First-principles data

monoclinic HfO2 (space group P21/c), C on O's site next to Y on Hf's site, in its lowest form at each charge by DD-r2SCAN (remark: not checked against measurements) -> relaxation volume for q = +3, EF at the VBM 5.6 Å³, ΔV_rel (q = +3, EF = EC) 9.4 Å³, gradient of formation energy against tensile biaxial strain, (001) plane, charge +3, p-type limit (EF at VBM) -227 meV/%, first derivative of the defect formation energy with respect to tensile strain, [100] uniaxial stress, q = +3, Fermi level pinned at the top of the valence band 12 meV/%
corundum (alumina), Tc replacing Al, lowest-energy structure taken separately for each charge by DD-r2SCAN (remark: not checked against measurements) -> relaxation volume for q = -1, EF at the VBM 9.7 Å³, ΔV_rel (q = -1, EF = EC) 1.6 Å³
wurtzite GaN (space group P63mc), As on N's site next to Mn on Ga's site, in its lowest form at each charge by HSE (remark: not checked against measurements) -> relaxation volume in charge state 0 17.0 Å³, formation energy sensitivity to equibiaxial tensile strain in the (001) plane for the defect with charge 0, ∂E_form/∂ε -440 meV/%, dE_f/dε (uniaxial stress ∥ [100], tensile ε > 0, q = 0) -150 meV/%